First-principles data

Calculations on Ti (space group P6/mmm) (+2.4% shear strain between [11-20] and [1-100]) with GGA-PBEsol yield a near-Fermi-level density of states (DOS, window half-width ≈ 0.2 eV) of 0.999 states/eV per atom, a Fermi-surface average of vF of 2.248 10⁵ m/s, a strain energy of 1.717 meV per atom and a tangential stress of 1.386 GPa.
With EAM (force field), we obtain for Ni7Mg (space group Fm-3m) (-1% biaxial strain in the (001) plane) a strain energy of 0.902 meV per atom and an average in-plane stress (tensile positive) of -1.189 GPa.
Calculations on V2MoGe2 (space group P4/mbm) (+1% biaxial strain in the (110) plane) with r2SCAN meta-GGA yield a unit-cell parameter a of 6.596 Å, a cell parameter along the c axis of 3.340 Å, a mass per unit volume of 7.843 g/cm³, a mean nearest-neighbor separation of 2.513 Å, a shortest Mo nearest-neighbour distance of 2.550 Å and a longest Mo bond length in the first coordination shell of 2.578 Å.
Calculations on C4H12Br6O4Ta2 (space group P-1, triclinic) with MACE-MPA-0+D3(BJ) (machine-learned potential) (remark: doubtful: it relaxed to a cell whose proportions differ from the given one's by over 8%) yield a formation enthalpy of -0.92 eV per atom.
With HSE06 hybrid DFT, we obtain for Nb4MnCrB4 (space group P4/m, tetragonal) a single-crystal elastic constant C33 of 540.4 GPa, a single-crystal elastic constant C44 of 249.9 GPa, a Poisson's ratio (Hill) of 0.192, a longitudinal sound velocity vl (polycrystalline) of 8.627 km/s, a speed of sound (shear waves, polycrystal) of 5.327 km/s and an elastic-constant Debye temperature TD of 782.5 K.
With r2SCAN meta-GGA, we obtain for SnPb2TeO4Br2 (space group Amm2, orthorhombic) (+2.4% biaxial strain in the (100) plane) an orientationally averaged effective hole mass (harmonic average) of 1.341 m_0, a strain energy of 6.430 meV per atom and an average in-plane stress (tensile positive) of 1.991 GPa.
With GGA-PBEsol, we obtain for Cu2GeSSe2 (space group Cmc21, orthorhombic) (+3.38% shear strain between [100] and [010]) a strain energy of 2.166 meV per atom and a tangential stress of 1.025 GPa.
With MACE-MPA-0 (machine-learned potential), we obtain for MgCd4S3Se2 (space group R3m, rhombohedral) (remark: without LO-TO splitting) a highest-frequency Γ mode without LO–TO splitting of 338 cm⁻¹.